formula	space group	system	method	remark	result	experiment
Hf2NbC3	P-3m1	-	DFT-r2SCAN	-	density 11.18 g/cm³; energy above competing phases 0 meV/atom; cohesive energy 7.95 eV/atom; states at Fermi level 0.25 per eV per atom	-
spinel cobalt rhodite	-	-	r²SCAN+U	-	bulk modulus 201 GPa	-
Ti2MnCo	Fm-3m	-	DFT-r2SCAN	-	density 6.75 g/cm³; energy above competing phases 19 meV/atom; cohesive energy 4.60 eV/atom; states at Fermi level 0.28 per eV per atom	-
DyNiTl	P-62m	-	DFT-r2SCAN	4f moments left out	magnetic moment 0.00 μB per atom	-
TlCd2O2(BO3)	C2/m	(100) facet	DFT-r2SCAN	-	surface energy 1.50 J/m²	-
Mg8MoCd8Sn15As32	P-4	-	r²SCAN+rVV10	-	density 5.07 g/cm³; energy above competing phases 32 meV/atom; cohesive energy 3.10 eV/atom	-
Sr3Mg2RuO3	P4/nmm	-	r²SCAN+rVV10	-	formation energy -1.96 eV per atom	-
Be2Au4O5(OH)3F3	P2_1/m	-	DFT-HSE06	-	calculated band gap 3.03 eV	-
Zr6Ni16Ge7	Fm-3m	-	DFT-r2SCAN	-	magnetic moment 0.00 μB per atom	-
Pd8AuZn2	C2/m	(51-1) surface	DFT-r2SCAN	-	work function 5.04 eV	-
Ni6Cu3InGa2	P-3m1	-	DFT-r2SCAN	-	bulk modulus 173 GPa	-
LaWB4	Cmmm	-	r²SCAN+rVV10	-	bulk modulus 203 GPa	-
MoAlSi	C2	(20-1) surface	the study of adsorption in HSE06+D4 (starting from r²SCAN's structures)	-	adsorption energy of H by HSE06+D4 -0.59 eV; adsorption energy of N by HSE06+D4 -1.46 eV; adsorption energy of H less that of N by HSE06+D4 0.87 eV	-
Sc8Se3S4	C2/m	-	DFT-r2SCAN	-	volume 19.7 Å³ per atom	-
Sn2Nb2O7	P2_1	-	r²SCAN+rVV10	-	formation energy -2.33 eV per atom	-
Ti2Si2O7	C2/m	(110) facet	DFT-r2SCAN	-	surface energy 0.75 J/m²	-
SrSc2AsS2	P-3m1	-	DFT-r2SCAN	-	bulk modulus 79 GPa	-
Cs2Sn2S3	C2/c	-	r²SCAN+rVV10	-	volume 37.1 Å³ per atom	-
BaSc5Ru4	P4/nmm	-	DFT-PBEsol	-	magnetic moment 0.00 μB per atom	-
Ti4Ta5W4Al3	Fm-3m	-	DFT-PBEsol	-	volume 16.3 Å³ per atom	-
CoNiB	P4/mbm	-	DFT-r2SCAN	-	magnetic moment 0.00 μB per atom	-
LiMgZnGaTe4	I-4	-	HSE06+D3	-	magnetic moment 0.00 μB per atom	-
InAlCl4	P2_1/c	-	DFT-r2SCAN	-	density 2.62 g/cm³; energy above competing phases -42 meV/atom; cohesive energy 3.44 eV/atom	-
Al4CO4	Cmc21	-	DFT-HSE06	-	calculated least direct gap 5.31 eV	-
ThCoC2	Amm2	-	DFT-r2SCAN	-	bulk modulus 196 GPa	-
ZrGa3	Pm-3m	-	revTPSS	-	density 7.44 g/cm³; states at Fermi level 0.38 per eV per atom	-
orpiment (As2S3)	P21/c	-	r²SCAN+rVV10	-	formation energy -0.17 eV per atom	formation enthalpy -96.2 kJ/mol (orpiment, 298.15 K)
BaCo2P4	I4/mmm	(100) facet	DFT-r2SCAN	-	surface energy 0.84 J/m²	-
Y4HfN5	R-3m	-	DFT-r2SCAN	-	volume 13.9 Å³ per atom	-
Mg8Cd8Zn15SnTe32	P-4	-	HSEsol	-	magnetic moment 0.00 μB per atom	-
1H-CaAlSi	P-6m2	(11-22) facet	DFT-r2SCAN	-	work function 3.89 eV	-
MgZnGaSbN4	Pc	-	DFT-HSE06	-	calculated band gap 2.23 eV	-